Simulation summary

Crystal & Space group & Case & Method & Remark & Conduction-band effective mass [m_0] \\
\hline
carbon monoxide & Pnma & - & PBEsol+D3(BJ) & - & 1.60 \\
caesium lead bromide & P4/mbm & -2% uniaxial deformation along [001] & HSE06 hybrid DFT & doubtful: the result may have an error that comes from the set-up or the analysis & 0.26 \\